Simulation summary

## Pd2NiF8 [C2/m], (100) surface, 4.5 Å film
SOGGA results
remark: not the ground state; doubtful: the result may owe much to the strain of another method's geometry
electron work function: 7.06 eV

## Mg8La [No. 139], (110)-oriented surface, 6.8 Å film
GGA-PBEsol results
electron work function: 3.45 eV

## Pd8ZnIn2 [No. 12], (110)-oriented surface, 7.8 Å film
WC results
electron work function: 4.43 eV

## Ti4Fe5Ga [No. 123], (101)-oriented surface, 8.6 Å film
r2SCAN+rVV10 results
remark: doubtful
electron work function: 3.91 eV

## Ta5Ru [No. 123], (110)-oriented surface, 9.1 Å film
r2SCAN+SOC results
electron work function: 4.68 eV

## RhNiSi4 [R-3m], (11-20) surface, 7.8 Å film
GGA-PBEsol results
electron work function: 5.00 eV

## Y3Pd2Al [No. 123], (101)-oriented surface, 9.9 Å film
v2-sregTM results
electron work function: 3.52 eV

## YWN2 [No. 62], (001)-oriented surface, 5.2 Å film
rev-vdW-DF2 results
electron work function: 4.60 eV

## Sc4SiSe3 [I4/mmm], (100) surface, 13.5 Å film
r2SCAN+SOC results
electron work function: 3.23 eV

## Pt3NiAl5 [No. 156], (11-20)-oriented surface, 4.1 Å film
r²SCAN results
electron work function: 4.67 eV

## HfTiS2Se2 [No. 6], freestanding sheet, 3 layers
rVV10 results
electron work function: 5.65 eV

## Zr5MoRh4 [No. 123], (110)-oriented surface, 7.0 Å film
r2SCAN+SOC results
electron work function: 4.04 eV

## Ca3FeN3 [No. 63], (001)-oriented surface, 9.9 Å film
GGA-PBEsol results
electron work function: 2.95 eV

## CuO2Br [R-3m], (11-20) surface, 6.3 Å film
GGA-PBEsol results
electron work function: 5.74 eV

## BaPdP, (11-20) film, about 8 Å thick (on the ordered crystal's own axes), with Ca for the outermost Ba
GGA-PBEsol results
electron work function: 3.97 eV

## NbPt2 [No. 71], (110)-oriented surface, 4.6 Å film
r²SCAN results
electron work function: 4.68 eV

## Sr2Zn3 [Cmce], (110) surface, 5.0 Å film
GGA-PBEsol results
electron work function: 2.36 eV

## CuAl5 [No. 47], (110)-oriented surface, 11.2 Å film
LDA results
electron work function: 4.29 eV

## LaAuSn [F-43m], (110) surface, 12.2 Å film
LDA results
electron work function: 3.70 eV

## TaPtS2Se2 [No. 8], freestanding sheet, 3 layers
r²SCAN results
remark: doubtful
electron work function: 4.81 eV

## Ta5Pt [No. 12], (100)-oriented surface, 4.8 Å film
r²SCAN results
electron work function: 3.62 eV

## IrCuAl2 [No. 67], (110)-oriented surface, 6.4 Å film
GGA-PBEsol results
electron work function: 4.83 eV

## VMo3 [No. 71], (010)-oriented surface, 6.5 Å film
HSE results
electron work function: 4.77 eV

## Rh2Pt [No. 164], (0001)-oriented surface, 13.2 Å film
HSE results
electron work function: 5.05 eV